First-principles data

bixbyite In$_{2}$O$_{3}$, Tc$_\text{In}$ defect, charge +2, spin 1, on the In site with 6 O at a mean 2.19 Å, about C2 symmetry, nucleus: In with 6 O at 2.10 to 2.32 Å, 3.87 Å from the atom with the most spin, mean of 2 alike
functional: PBEsol on HSE06 geometries
remark: the isotropic part lacks core polarization
isotropic part of the ¹¹⁵In hyperfine interaction: 17.8 MHz
¹¹⁵In anisotropic HF coupling A$_{aniso}$ (A∥ = A$_{iso}$ + 2A_aniso): 0.48 MHz

Mo(211) slab, initially bare, with N surface coverage of 2.1 atoms per square nanometre, reaction NH3(g) → N(surface) + 3/2 H2(g), 0.97 nm² cell
functional: r²SCAN+rVV10
remark: this method missed its lab check; its electronic state is in doubt; r2SCAN+rVV10's magnetism here may be an artefact
mean reaction energy between zero coverage and this coverage: -0.65 eV

amorphous ZrO2 on amorphous Al2O3, O atom (bonded to 3 Zr at 2.04 to 2.21 Å; 2.0 Å from the defect's centre; 1.0 Å into the amorphous ZrO2 from the interface) at an O vacancy (charge +1; spin moment 1 μB; 1.8 Å into the amorphous ZrO2 from the interface) in a stack
functional: PBEsol ΔSCF on HSE06 geometries
remark: atoms' shifts narrowly missed their lab check; one small model of the interface
ΔE$_{init}$(O 1s) relative to the mean binding energy inside defect-free a-ZrO$_{2}$: 0.44 eV
O 1s final-state shift, referenced to the mean peak position in the interior of the pristine amorphous ZrO$_{2}$: -0.03 eV

amorphous InGaZnO$_{4}$ with a surface OH density of 6.9 nm⁻², C atom (bonded to 3 H and C; one of 6 alike) of intact adsorbed SiH2(NHtBu)2, coverage 0.43 per nm²
functional: HSE06 ΔSCF on r²SCAN+rVV10 geometries
remark: not checked against measurements; one small patch, and a learned potential made the glass; the surface is metastable, as it has a lower form; a bond of the surface opens
core-level C 1s binding-energy shift (relative to C bonded to 3 H and C in gaseous SiH2(NHtBu)2): -0.48 eV

tetragonal SrTiO$_{3}$ (I4/mcm, no. 140), Mn$_\text{Ti}$ defect, charge -2, spin 5/2, about Ci symmetry, nucleus: O with 1 Ti at 1.81 Å, 1 Mn at 2.08 Å and 4 Sr at 2.66 to 2.85 Å, 2.08 Å from the atom with the most spin, mean of 6 alike
functional: PBEsol on HSE06 geometries
remark: some of the distortion may be the host's own; the sign means little, as η is near 1
quadrupolar coupling constant χ of oxygen-17: -0.55 MHz

(101)-oriented SiO$_{2}$ in the alpha-cristobalite phase with 4.9 surface Cl atoms per nm², etch step (*O)2SiCl2 + HCl(g) → (*O)SiCl3 + *OH (HCl breaking the Si-O back bond; once the site has reacted with 1 HCl), 1.63 nm² cell
functional: r²SCAN+rVV10
remark: this method missed its lab check on barriers
energy barrier from the adsorbed reactants to the transition state: 1.56 eV
TS energy relative to isolated reactants: 1.41 eV
back-reaction barrier: 0.48 eV
effective activation energy E$_{a}$,eff (greatest rise from any state to any later state): 1.56 eV

reaction Mo((CH3)3CN)2(N(CH3)2)2* → Mo((CH3)3CN)2(N(CH3)2)* + N(CH3)2* on Si-terminated tetragonal MoSi2(112) precovered with 2.4 N(CH3)2 per nm², 1.65 nm² cell
functional: r²SCAN+rVV10//rev-vdW-DF2
remark: the same calculation in rev-vdW-DF2 missed its lab check on clean surfaces' barriers; the surface itself rearranges; the layer rearranges into a higher form than its reference, and a lower one may exist
activation energy from the adsorbed reactant: 0.97 eV
E$_{TS}$ − E(gas-phase reactant): -1.70 eV

Ge(111) terminated with one H per outermost Ge atom, etch step I(g) → I (on its neighbour Ge), with the surface's Ge-Ge (the named bond) parted, which frees GeI3 (the first reaction of I• near the Ge-Ge back bond of (*Ge)GeI3), 1.25 nm² cell
functional: transition-state theory on HSE06-D3(BJ)//r²SCAN+rVV10
remark: this method missed its lab check on barriers; a barrierless path may exist; a lower path may exist; another bond may react more easily; semilocal DFT tends to lower or remove radicals' barriers; without the halogen atom's spin-orbit coupling
log10 of the pseudo-first-order rate constant in s⁻¹ per free site, from the gas at 1 Torr and 250 °C: 2.1
log10 of the pseudo-first-order rate constant in s⁻¹ per free site, from the gas at 1 Torr and 600 °C: 2.9